Calculated properties

| formula | symmetry | system | expt. | method | remark | result |
|---|---|---|---|---|---|---|
| LaNi2Ge2 | I4/mmm, no. 139 | uniaxial [001] strain of -0.5% | - | LDA | - | density of states within about 0.2 eV of the Fermi energy 0.762 states/eV per atom |
| VRu2NiSi4 | Pm, no. 6 | - | - | PBEsol | doubtful: the average over energy may be far from the value at the Fermi level itself, and can even change the other way | density of states within about 0.2 eV of the Fermi energy 0.648 states/eV per atom |
| Ti3Co3GeSi2 | P-62m, no. 189 | - | - | r²SCAN | - | density of states within about 0.2 eV of the Fermi energy 0.708 states/eV per atom |
| CoAl2 | P-3m1 | - | - | r²SCAN | - | density of states within about 0.2 eV of the Fermi energy 0.456 states/eV per atom; average Fermi velocity 5.286 10⁵ m/s; spin polarisation in the vicinity of the Fermi level -25.35 %; maximum local spin moment 1.041 Bohr magnetons |
| TiNb2MoN4 | P2/m, no. 10 | - | - | LAK | - | density of states within about 0.2 eV of the Fermi energy 0.253 states/eV per atom |
| CuTlO2 | R-3m, no. 166 | - | - | PW91 | - | density of states within about 0.2 eV of the Fermi energy 0.517 states/eV per atom; average Fermi velocity 2.317 10⁵ m/s |
| hcp Mg | P63/mmc | - | melting point = 924 K (approximate) | r²SCAN | - | density of states within about 0.2 eV of the Fermi energy 0.386 states/eV per atom; melting point 1043 K |
| TaVSe5 | I4mm | - | - | r²SCAN | - | density of states within about 0.2 eV of the Fermi energy 0.447 states/eV per atom; spin polarisation in the vicinity of the Fermi level 57.41 % |
| Cr2ZrTiN4 | Pmm2, no. 25 | uniaxial [010] strain of +1.5% | - | rSCAN | doubtful | density of states within about 0.2 eV of the Fermi energy 0.264 states/eV per atom; spin polarisation in the vicinity of the Fermi level -44.18 %; maximum local spin moment 2.633 Bohr magnetons |
| rutile-type tantalum dioxide | - | - | - | revPBE | - | density of states within about 0.2 eV of the Fermi energy 0.375 states/eV per atom |
| TaTiC2 | P4/mmm | +2.4% uniaxial strain along [100], other dimensions held | - | PBE | - | density of states within about 0.2 eV of the Fermi energy 0.308 states/eV per atom; average Fermi velocity 6.826 10⁵ m/s; E_strained − E_unstrained 10.30 meV per atom; uniaxial stress (tension positive) 12.55 GPa |
| WMo3N4 | P-6m2 | +2.25% shear strain between [11-20] and [1-100] | - | PBE | - | density of states within about 0.2 eV of the Fermi energy 0.371 states/eV per atom; E_strained − E_unstrained 3.298 meV per atom; shear stress 4.611 GPa |
| tetrataenite (NiFe) | - | - | Fe0.5Ni0.5 (alloy, Fm-3m): ordered moment = 2.54 μB (single crystal, for Fe, 300 K, disordered, neutron scattering) | PBE | - | density of states within about 0.2 eV of the Fermi energy 0.624 states/eV per atom; average Fermi velocity 4.670 10⁵ m/s; spin polarisation in the vicinity of the Fermi level -28.80 %; maximum local spin moment 2.535 Bohr magnetons |
| NiPtAgAl | F-43m, no. 216 | - | - | r²SCAN | - | density of states within about 0.2 eV of the Fermi energy 0.496 states/eV per atom; average Fermi velocity 6.032 10⁵ m/s |
| MgPd | Pm-3m, no. 221 | fixed MgAg cell | - | PBE | - | density of states within about 0.2 eV of the Fermi energy 0.469 states/eV per atom |
| TiW | Cmmm, no. 65 | - | - | PW91 | - | density of states within about 0.2 eV of the Fermi energy 1.417 states/eV per atom; average Fermi velocity 3.999 10⁵ m/s |
| TaNbS2F4 | P4/mmm, no. 123 | uniaxial [100] strain of -2% | - | PBE | - | density of states within about 0.2 eV of the Fermi energy 0.420 states/eV per atom |
| Li2PtGa | F-43m | +3% biaxial strain in the (110) plane | - | optB88-vdW | - | density of states within about 0.2 eV of the Fermi energy 0.347 states/eV per atom; average Fermi velocity 8.367 10⁵ m/s |
| NbPBr | P-6m2 | -0.75% biaxial strain in the (0001) plane | - | PBE+D3(BJ) | doubtful | density of states within about 0.2 eV of the Fermi energy 0.389 states/eV per atom |
| B1 niobium monocarbide | - | - | shear modulus = 188 GPa (B1, 300 K), Young's modulus = 580 GPa, C11 = 620 GPa (rock salt, single crystal), C12 = 200 GPa (rock salt, single crystal) | optB88-vdW | - | density of states within about 0.2 eV of the Fermi energy 0.381 states/eV per atom; average Fermi velocity 7.847 10⁵ m/s; arithmetic mean of the Voigt and Reuss shear moduli 196.3 GPa; Young's modulus (Voigt–Reuss–Hill average) 482.7 GPa; C11 645.9 GPa; C12 123.4 GPa |
| MoPt5 | Cm | +3% biaxial strain in the (001) plane, other dimensions held | - | PBE | - | density of states within about 0.2 eV of the Fermi energy 1.004 states/eV per atom |
| WO2 (tungsten dioxide) | Fm-3m, no. 225 | - | - | r²SCAN | - | density of states within about 0.2 eV of the Fermi energy 1.563 states/eV per atom; average Fermi velocity 1.964 10⁵ m/s |
| TaNbCN | R3m, no. 160 | [1-100]–[0001] shear strain: +6.75% | - | WC | - | density of states within about 0.2 eV of the Fermi energy 0.300 states/eV per atom; average Fermi velocity 7.460 10⁵ m/s |
| LiSnO3 | P4mm, no. 99 | - | - | PBEsol | - | density of states within about 0.2 eV of the Fermi energy 0.689 states/eV per atom |